Simulation summary

crystal; space group; system; method; result
RuNb7; Im-3m; -; HISS; near-Fermi-level density of states (DOS, window half-width ≈ 0.2 eV) 0.933 states/eV per atom
InSnBa2; Cm; ε_[100] = -4.5%, uniaxial; DFT (LDA); "near-Fermi-level density of states (DOS, window half-width ≈ 0.2 eV) 0.705 states/eV per atom; average band velocity magnitude at E_F 3.489 10⁵ m/s"
Ru2ScKO6; P4/mmm; 12 GPa; vdW-DF-cx; near-Fermi-level density of states (DOS, window half-width ≈ 0.2 eV) 0.603 states/eV per atom
Ag5ZrMg4; P4/mmm; -; DFT (LDA); near-Fermi-level density of states (DOS, window half-width ≈ 0.2 eV) 0.484 states/eV per atom
Ta; Fm-3m; -; AM05; "near-Fermi-level density of states (DOS, window half-width ≈ 0.2 eV) 1.234 states/eV per atom; average band velocity magnitude at E_F 5.546 10⁵ m/s"
Pd3V; P6_3/mmc; under biaxial strain of +0.75% in the (0001) plane; DFT (r2SCAN); "near-Fermi-level density of states (DOS, window half-width ≈ 0.2 eV) 0.743 states/eV per atom; spin polarisation near the Fermi level 57.92 %; maximum spin magnetic moment on a single atom 1.534 μ_B"
AlZn4Pd5; P4/mmm; -; SCAN+rVV10; near-Fermi-level density of states (DOS, window half-width ≈ 0.2 eV) 0.309 states/eV per atom
OsCrNb4B4; P4/m; -; DFT (r2SCAN); near-Fermi-level density of states (DOS, window half-width ≈ 0.2 eV) 0.438 states/eV per atom